DFT (LDA) gives Hf4Nb (P-3m1, no. 164) (under 0.5 GPa) a density of states within about 0.2 eV of the Fermi level of 0.916 states/eV per atom.